N dopant at the O site of amorphous Ga-Zn-O with cation ratio Ga:Zn = 1:1, average over 3 sites with 1 Ga and 3 Zn in the first shell of the replaced oxygen by HSE06 (remark: a learned potential made the glass; not checked against measurements, and a related check on crystals missed) -> ΔE_rxn of O vacancy filling (½N2 reference, charge 0 → -1, E_F = E_C, negative when favored) -0.36 eV, ΔE_rxn of O vacancy filling (½N2 reference, charge +2 → -1, E_F = E_C, negative when favored) -1.42 eV
SiO2/4H-SiC(11-20) stack, Si atom (bonded to 2 O at 1.62 to 1.79 Å and 2 C at 1.82 to 1.83 Å; 1.7 Å from the defect's centre; 0.8 Å into the 4H-SiC from the interface) at a C vacancy (charge +2; 0.8 Å into the 4H-SiC from the interface) in a stack by r²SCAN ΔSCF on HSE06 geometries (remark: atoms' shifts narrowly missed their lab check; one small model of the interface; atoms move off their sites; the frozen core made Si's shifts 12% too large in test molecules) -> E_B(Si 2p) − ⟨E_B⟩(Si 2p inside defect-free 4H-SiC) 2.67 eV
ordered Hf0.5Zr0.5O2 (Pc), complex of a La substitutional on Hf and a Ta substitutional on Hf, polar orthorhombic phase, Hf and Zr in alternate (001) planes, charge +1, spin 1/2, about C1 symmetry, nucleus: Hf with 7 O at 2.03 to 2.26 Å, 2.1 Å from the atom with the most spin by HSE06 (remark: a lower, rearranged state exists; the isotropic part lacks core polarization) -> smallest-magnitude principal value of the ¹⁷⁷Hf hyperfine tensor -23.8 MHz, ¹⁷⁷Hf principal hyperfine coupling constant (middle by magnitude) -25.5 MHz, hafnium-177 hyperfine interaction tensor eigenvalue farthest from zero -27.4 MHz
wurtzite ZnS with 8.33% Ca on the cation sublattice, zero stress, one Zn44Ca4S48 special quasirandom structure (SQS) by r²SCAN (remark: not checked against measurements) -> a-axis lattice constant 3.871 angstrom, lattice constant c 6.277 angstrom
Cu2Al3 (P-3m1), free-standing 1.14 nm thick (10-10) film, 10-layer slab, Al-terminated on both sides by RPBE on rescaled r²SCAN geometries (remark: this method missed its lab check on elements' work functions) -> Φ 4.30 eV
zinc(II) oxide, complex of an Ag substitutional on Zn and a H interstitial defect, charge +1, spin 1/2, about Cs symmetry, nucleus: Zn with 4 O at 1.94 to 2.01 Å, 3.03 Å from the atom with the most spin, mean of 2 alike by HSE06 (remark: sensitive to the k-mesh) -> local spin population from Voronoi analysis 0.006 electrons, s-orbital spin population in the atom's PAW sphere -0.002 electrons, p-projected spin magnetization within the atom's PAW sphere -0.001 electrons, integrated d spin density inside the atomic PAW sphere 0.007 electrons
H-elimination step cyclo[CH2CH2CH2CH2CH2CH]* → cyclo[CH2CH2CH2CH2CHCH]* + H* on an Pt(111) slab by optB88-vdW//rev-vdW-DF2 (remark: not checked against measurements) -> reaction energy with each species adsorbed separately -0.04 eV
aluminum nitride, complex of a Sc substitutional on Al and a vacancy on the N sublattice, charge -2, spin 1/2, about C1 symmetry, nucleus: N with 4 Al at 1.86 to 1.97 Å, 3.53 Å from the atom with the most spin by r²SCAN on HSE06 geometries (remark: the sign means little, as η is near 1) -> ¹⁴N NQCC -0.23 MHz
gallium(III) phosphide, complex of a Cd substitutional on Ga and a H interstitial defect, charge -1, spin 1/2, about C3v symmetry, nucleus: Cd with 4 P at 2.50 to 2.68 Å, part of the defect, 4.18 Å from the atom with the most spin by PBEsol on HSE06 geometries (remark: this charge is never the stable one) -> local spin population from Voronoi analysis 0.141 electrons
uncovered (111) face of CoSi2 with a terminal silicon–cobalt–silicon trilayer, Cl atom (in Cl2Sn; bonded to Sn, and to Si of the surface; one of 2 alike) of reacted SnCl4 (split into Cl2Sn (on Co and Si) and 2 × Cl (on Co and Si)), θ = 0.91 nm⁻² by r²SCAN on r²SCAN+rVV10 geometries (remark: other products may be lower) -> net Bader charge of the chlorine atom in the ground state -0.72 e, final-state Bader charge of Cl, including the core-hole charge -0.09 e, ΔN_Bader of the adsorbate (core-hole state minus ground state, overestimates charge transfer) 0.51
luzonite Ga0.75Al0.25As, Ta substitutional on Ga, ordered phase of the alloy by r²SCAN with HSE06 band edges (remark: spin-orbit coupling matters here, and is left out; less sure for a partly filled d or f shell) -> (0/1+) defect level above the top of the valence band 0.72 eV, (0/1+) defect level below the bottom of the conduction band 0.95 eV
rhodium aluminide (Pm-3m), Mg substitutional on Al, chemical potentials bounded by the elemental phases or spontaneous vacancy formation, competing compounds not considered by optB86b-vdW on r²SCAN geometries (remark: not checked against measurements) -> dissolution energy of Mg from bulk Mg (Rh-rich) -1.55 eV, dissolution energy of Mg from bulk Mg (Al-rich) 0.18 eV
aluminum arsenide, Sn interstitial defect, in the lowest-energy configuration along its migration path by HSE06 (remark: a rival form or path lies close; not checked against measurements) -> elastic dipole P at charge +2, Fermi level at the valence band maximum, with P_ij = P δ_ij (positive for expansion of the host) 12.3 eV
amorphous GaF3, ligand transfer F* + SiCl2(CH3)2 → Cl* + SiFCl(CH3)2, which hands Cl to a top Ga atom (originally bonded to 5 F), surface area of 1.39 nm² per cell by rev-vdW-DF2//r²SCAN+rVV10 (remark: r2SCAN+rVV10 missed its lab check on barriers; a more strongly bound state lies off this path; one site of one small amorphous model) -> overall activation barrier including product desorption (maximum energy increase from any state to a subsequent one) 0.30 eV
rutile titania, complex of an Al substitutional on Ti and a F substitutional on O, charge -1, spin 1/2, about C1 symmetry, nucleus: Ti with 6 O at 1.98 to 2.04 Å, with the most spin by DD-PBE0 on HSE06 geometries (remark: not checked against measurements) -> quadrupole coupling constant eQV_zz/h for titanium-47 24.2 MHz
bixbyite In2O3(111) with a bridging hydroxyl coverage of 3.4 OH/nm², reaction O-H* + O-GaEt2* → (O)2GaEt* + C2H6 (later ligand exchange; following O-H* + GaEt3 → O-GaEt2* + C2H6; the grafted Ga is bonded to one O and one OH of the surface), A = 1.78 nm² per surface cell by transition-state theory on r²SCAN+rVV10 (remark: this method missed its lab check on barriers; a lower path may exist) -> log10 of the rate constant in s⁻¹ at 100 °C -9.0, log10 of the rate constant in s⁻¹ at 200 °C -4.2, log10 of the rate constant in s⁻¹ at 300 °C -1.1, log10 of the rate constant in s⁻¹ at 400 °C 1.1